crystal, symmetry, functional, remark, formation energy [eV/atom]
tetragonal strontium manganese cobalt phosphide SrMnCoP2, No. 119, RPA@r2SCAN, doubtful: it includes the strain energy of another functional's geometry, -0.8